DFT (PBEsol) predicts that Zn replacing Ga (ZnGa) in gallium antimonide (site fraction 1/16) has an energy of substitution of 0.19 eV.
DFT (PBEsol) gives As replacing Ge (AsGe) (site 2 of 3) in C2 Ge3 Si5 in Cm, #8 (site fraction 1/9) an energy of substitution of -0.08 eV.
DFT (r2SCAN) predicts that Cl replacing B (ClB) in AlB2-type zirconium diboride in P6/mmm, #191 (site fraction 1/16) has an energy of substitution of 7.10 eV.
SevenNet-0 (machine-learned potential) predicts that Se replacing P (SeP) (site 3 of 3) in As1 Ga2 P1 in C2, #5 (site fraction 1/9) has an energy of substitution of -0.25 eV.
SevenNet-0 (machine-learned potential) predicts that Cl replacing Br (ClBr) in a sheet of Br1 C2 I1 Y2 (site fraction 1/4) has an energy of substitution of -0.41 eV.
SevenNet-l3i5 (machine-learned potential) predicts that Ga substituting for Li in LiPd7 in Fm-3m (1 in 4) has an energy of substitution of -0.81 eV.
DFT (PBEsol) predicts that O substituting for N (site 4 of 6) in In4GaAlN6 in P3m1 (1 in 18) (remark: doubtful) has an energy of substitution of -2.27 eV.
DFT (r2SCAN) predicts that Cu replacing Fe (CuFe) in Fe1 Li1 P1 in P4/nmm, #129 (site fraction 1/8) has an energy of substitution of 0.22 eV.
DFT (PBE) gives As substituting for C in Si7C in P-43m (1 in 4) an energy of substitution of -1.46 eV.
MACE-MPA-0+D3(BJ) (machine-learned potential) predicts that Sn replacing In (SnIn) in indium antimonide in P3m1, #156 (site fraction 1/18) has an energy of substitution of 0.47 eV.
LAK gives In replacing Mg (InMg) (8-fold site) in Cd1 Li4 Mg3 in R-3m, #166 (site fraction 1/12) (remark: doubtful: it includes the strain energy of another functional's geometry) an energy of substitution of -0.82 eV.
DFT (r2SCAN) predicts that Sn replacing Al (SnAl) in Al1 As2 Ga1 in P-4m2, #115 (+2% (001) epitaxial strain, dopant fraction 1/8) (remark: doubtful: it includes the strain energy of another functional's geometry) has an energy of substitution of 1.97 eV.
SevenNet-0 (machine-learned potential) predicts that Bi replacing Nb (BiNb) (site 1 of 5) in N6 Nb5 Ta1 in Cm, #8 (site fraction 1/15) has an energy of substitution of 5.55 eV.
MACE-MPA-0 (machine-learned potential) predicts that S replacing Se (SSe) in Ge2 Se1 Sn1 Te2 in P3m1, #156 (site fraction 1/4) (remark: doubtful: it includes the strain energy of another functional's geometry) has an energy of substitution of 0.12 eV.
r²SCAN+rVV10 gives B replacing Si (BSi) (site 2 of 4) in Ge2 Si1 in Pm, #6 (site fraction 1/8) (remark: doubtful: it includes the strain energy of another functional's geometry) an energy of substitution of 0.80 eV.
PBE+D3 predicts that Zn replacing Ga (ZnGa) in tetragonal silver gallium sulfide (site fraction 1/8) (remark: doubtful: it includes the strain energy of another functional's geometry) has an energy of substitution of 0.96 eV.
DFT (r2SCAN) predicts that In replacing Mg (InMg) (site 3 of 3) in Mg2 O3 Zn1 in P-3m1, #164 (site fraction 1/16) (remark: doubtful) has an energy of substitution of 5.19 eV.
DFT (LDA) gives Ga replacing Si (GaSi) (site 2 of 2) in alpha-silicon nitride in P31c, #159 (site fraction 1/12) an energy of substitution of 3.72 eV.
MACE-MPA-0 (machine-learned potential) gives Ge replacing As (GeAs) in As1 Ga1 In2 P2 in P3m1, #156 (site fraction 1/4) an energy of substitution of 0.73 eV.
SevenNet-l3i5 (machine-learned potential) predicts that P replacing S (PS) in In1 S2 Ta1 in P3m1, #156 (site fraction 1/18) has an energy of substitution of 1.09 eV.
PET-MAD-S 1.6 (machine-learned potential) predicts that Ga replacing Ge (GaGe) (next to 4 Ge) in Ge3 Si1 in P-4m2, #115 (site fraction 1/24) has an energy of substitution of -0.22 eV.
AM05 predicts that Zr replacing Nb (ZrNb) in AlB2-type niobium diboride in P6/mmm, #191 (site fraction 1/8) has an energy of substitution of -0.80 eV.
DFT (PBEsol) gives Fe substituting for Ru in B2 RuAl in Pm-3m (1 in 16) an energy of substitution of 0.45 eV.
DFT (r2SCAN) predicts that Sb substituting for As in BaCu2As2 in I4/mmm (1 in 10) has an energy of substitution of 0.34 eV.
r²SCAN+rVV10 gives Bi replacing Mo (Bi_Mo) in Mo1 Se4 V1 in P-6m2, #187 (site fraction 1/4) (remark: doubtful: it includes the strain energy of another functional's geometry) an energy of substitution of 5.09 eV.
DFT (r2SCAN) gives Ag replacing Cu (AgCu) in Al7 Cu1 La2 in P4mm, #99 (site fraction 1/4) an energy of substitution of 0.21 eV.
DFT (PBE) predicts that C replacing N (CN) (site 4 of 8) in Ge3 N8 Si3 in Cc, #9 (site fraction 1/16) has an energy of substitution of 2.49 eV.
MACE-MPA-0 (machine-learned potential) gives Ge replacing Ga (GeGa) in Al3 Ga1 N4 in P3m1, #156 (site fraction 1/4) an energy of substitution of 1.13 eV.
DFT (PBEsol) predicts that O replacing C (OC) (site 1 of 2) in Al1 C4 Si1 Ta6 in P-6m2, #187 (site fraction 1/16) has an energy of substitution of -1.21 eV.
DFT (r2SCAN) predicts that Cl replacing S (ClS) (next to 3 Ta) in S4 Ta1 W1 in P-6m2, #187 (site fraction 1/16) (remark: doubtful: it includes the strain energy of another functional's geometry) has an energy of substitution of -0.76 eV.
PET-OMat-S (machine-learned potential) gives Nb replacing Mo (NbMo) (next to 4 Mo and 4 W) in Mo2 W1 in C2/m, #12 (site fraction 1/24) an energy of substitution of -0.28 eV.
DFT (LDA) predicts that F replacing O (FO) in rutile-type silica (site fraction 1/16) has an energy of substitution of 4.86 eV.